Task: estimate the RPBE//rev-vdW-DF2 result for the reaction Co(CO)$_{4}$* → Co(CO)$_{3}$* + CO* on Al/Co-terminated CoAl(110) precovered with 2.2 CH$_{3}$CH(CH$_{2}$)CH$_{3}$ per nm² (A = 0.91 nm²) (remark: it may split as it lands).
Answer: activation energy from the adsorbed reactant 0.04 eV

Task: estimate the RPBE//r2SCAN+rVV10 result for the reaction Si2H6(g) → SiH3* + SiH3* (dissociative adsorption; SiH3 goes to the In atom and SiH3 to the As atom) at two bonded surface atoms (bare In and bare As) on InAs(110) clean surface (surface supercell of 1.57 nm²) (remark: r2SCAN+rVV10 missed its lab check on barriers).
Answer: transition-state energy relative to the adsorbed state 1.35 eV, relative energy of the transition state (zero = separated reactants) 1.58 eV, reverse activation energy 1.66 eV and max(E$_{j}$ − E$_{i}$) over all states i and later states j of the reaction path 1.58 eV

Task: estimate the r2SCAN meta-GGA result for a Zn atom (bonded to 5 O; to 4 O without the defect; 2.62 Å from the defect) at interstitial H (charge +1; as a hydroxyl; nearest metals Zn at 2.5 Å, Zn at 2.6 Å, Zn at 2.6 Å, In at 2.6 Å and In at 2.8 Å) in indium zinc oxide (amorphous, 1 In per 1 Zn) (remark: not checked against measurements; a learned potential made the glass; without the cell's charged background, about 0.2 eV higher per unit of positive charge; with the core hole its sign may differ).
Answer: ΔE$_{B}$(Zn 1s, initial state) with respect to the pristine-film Zn average -0.10 eV and change in the atom's initial-state Zn 1s binding energy on introducing the defect -0.01 eV

Task: estimate the optB88-vdW//rev-vdW-DF2 result for the reaction Al(CH3CH(CH2)CH3)3* → Al(CH3CH(CH2)CH3)2* + CH3CH(CH2)CH3* on Al-terminated RuAl(100) precovered with 1.9 (EtCp) per nm² (1.61 nm² cell) (remark: the same calculation in rev-vdW-DF2 missed its lab check on clean surfaces' barriers; counts from the reactant's rearranged layer; the top may be too high, as its layer is in a higher form than the reactant's; the search may have missed a lower arrangement of the layer; the clean surface was searched harder than the layer; it binds differently on the clean surface).
Answer: change in transition-state energy from the clean surface, with both energies relative to the gas 0.55 eV

Q: What does r2SCAN+rVV10 give for the removal of one surface atom as CI4(g) on 4H-SiC(000-1), with one H on each top C atom, after replacing 9.2 H per nm² by I (0.98 nm² cell) (remark: not checked against measurements; an upper bound; on the hexagonally stacked one of this polytype's two terraces; this coverage is unstable against its neighbours, or a lower structure was missed)?
A: The E$_{rem}$, lowest value among the sites found, any ligands sourced from the surface is 0.37 eV.

Task: estimate the r2SCAN with HSE06 band edges result for a Pt interstitial (Pt$_\text{i}$) in cubic La$_{2}$O$_{3}$ (space group Ia$\bar{3}$) (remark: a lower state may be missing; spin-orbit coupling matters here, and is left out; less sure for a partly filled d or f shell; r2SCAN misplaces the host's 4f levels; the host's gap may be too narrow).
Answer: transition level (0/2+) above E$_{v}$ 2.07 eV and transition level (0/2+) below E$_{c}$ 2.86 eV

Task: estimate the r2SCAN+rVV10 result for the band of the rock of CH3 bonded to N (the highest in wavenumber of 3 such; one mode per cell) at the reacting site before the step NMe2* + H* → HNMe2 (earlier: HNMe2 dissociates at a bond to H) on bare Rh(111) (1.0 nm² cell).
Answer: band composition (share of the assigned motion) 74 %

Task: estimate the HSE06 hybrid DFT result for C on Si's site next to Mg on Si's site in beta-Si3N4 (space group P63/m) (charge -1, spin 1/2, about C1 symmetry, nucleus: C with 3 N at 1.31 to 1.42 Å, part of the defect, 2.65 Å from the atom with the most spin).
Answer: smallest-magnitude principal value of the ¹³C hyperfine tensor -0.44 MHz, ¹³C hyperfine principal value A$_{2}$ (intermediate in magnitude) -0.67 MHz, principal ¹³C hyperfine coupling constant of largest magnitude 1.40 MHz and core-polarization contribution to the ¹³C isotropic hyperfine coupling constant -0.04 MHz

Q: What does DD-PBE0 on HSE06 geometries give for a Mg-for-Zr substitution neighboring an Y-for-Zr substitution (Mg$_\text{Zr}$–Y$_\text{Zr}$) in monoclinic ZrO$_{2}$ (charge 0, spin 1/2, about C1 symmetry, nucleus: Zr with 7 O at 2.11 to 2.28 Å, 3.12 Å from the atom with the most spin) (remark: the isotropic part is numerically unsure by about 3 MHz; the isotropic part lacks core polarization)?
A: The isotropic hyperfine parameter a for zirconium-91 is 3.37 MHz.

Q: What does HISS give for an N vacancy near the interface of SiO2 on Si3N4 (model 2) (1.2 Å into the amorphous Si3N4 from interface 2, at a site bonded to 3 Si) (remark: one site in one model; shallow levels aren't counted; the defect moves or rebonds away from this site)?
A: The thermodynamically stable charge state with E$_{F}$ at the valence band maximum of amorphous Si$_{3}$N$_{4}$ is 1 e and the thermodynamically stable charge state for E$_{F}$ at the a-Si$_{3}$N$_{4}$ CBM is -1 e.

Task: estimate the r2SCAN on HSE06 geometries result for a Zr-for-Hf substitution neighboring a native O interstitial (Zr$_\text{Hf}$–O$_\text{i}$) in monoclinic HfO$_{2}$ (charge +1, spin 1/2, about C1 symmetry, nucleus: Zr with 8 O at 2.10 to 2.29 Å, part of the defect, 2.18 Å from the atom with the most spin) (remark: this charge is never the stable one; the isotropic part lacks core polarization; in a test radical the isotropic part was over 25% off the all-electron value).
Answer: anisotropic component (A∥ − A$_{iso}$)/2 of the ⁹¹Zr hyperfine tensor -0.29 MHz

Q: What does HSE06 hybrid DFT give for a vacant As site close to the coherent, pseudomorphic Al$_{0.25}$Ga$_{0.75}$As/GaAs(001) interface (depth in Al$_{0.25}$Ga$_{0.75}$As = 5.0 Å relative to interface 1, first-shell neighbours 1×Al, 3×Ga) (remark: one site in one model)?
A: The M$_{tot}$ (spin) for charge state -1 is 0.00 μB and the min. Al-Ga distance across vacancy (charge state -1) is 2.81 Å.

Q: What does DD-PBE0 give for F on O's site in amorphous In-Ga-Zn oxide (In:Ga:Zn = 1:3:6) (mean over sites) (remark: a learned potential made the glass; not checked against measurements; some of the neutral vacancies are shallow in r2SCAN, and may ionise in a larger cell)?
A: The Fermi level, counted upwards from the conduction band minimum, at which the ion takes two electrons and parts into a neutral O vacancy and a distant ion (charge +1) is -0.13 eV.

Q: What does r2SCAN meta-GGA give for an Al-for-Si substitution neighboring a Cu interstitial (Al$_\text{Si}$–Cu$_\text{i}$) in α-quartz SiO$_{2}$ (space group P3$_{2}$21) (charge state 0) (remark: such values missed their lab check)?
A: The initial-state O 1s core-level binding energy shift relative to the pristine crystal for an atom 1.3 Å from the defect center is -0.17 eV, the initial-state O 1s core-level binding energy shift relative to the pristine crystal for an atom 1.4 Å from the defect center is -0.36 eV, the initial-state O 1s core-level binding energy shift relative to the pristine crystal for an atom 2.5 Å from the defect center is -1.20 eV, the initial-state Si 2p core-level binding energy shift relative to the pristine crystal for an atom 2.7 Å from the defect center is -0.21 eV, the initial-state Si 2p core-level binding energy shift relative to the pristine crystal for an atom 2.8 Å from the defect center is -0.16 eV and the initial-state O 1s core-level binding energy shift relative to the pristine crystal for an atom 2.8 Å from the defect center is -1.21 eV.

Task: estimate the PBEsol on HSE06 geometries result for a Li-for-Mg substitution neighboring a H interstitial (Li$_\text{Mg}$–H$_\text{i}$) in rock-salt MgO (charge -1, spin 1/2, about C3v symmetry, nucleus: Mg with 1 H at 1.97 Å and 6 O at 2.10 to 2.14 Å, 1.97 Å from the atom with the most spin, mean of 3 alike) (remark: this charge is never the stable one).
Answer: ²⁵Mg NQCC 0.93 MHz and spin-up minus spin-down electron count in the atom's Voronoi cell 0.002 electrons

Task: estimate the result of a collision-limit estimate on CCSD(T)//PBE0-D3(BJ) for the gas-phase reaction NiF → Ni + F (remark: not checked against measurements; a ground state's spin is unsure; a large T1 diagnostic; the program warned about an electronic state).
Answer: upper-limit estimate of log10(k$_{∞}$ / s⁻¹) at T = 200 °C -29.6, upper-limit estimate of log10(k$_{∞}$ / s⁻¹) at T = 300 °C -21.8 and upper-limit estimate of log10(k$_{∞}$ / s⁻¹) at T = 400 °C -16.3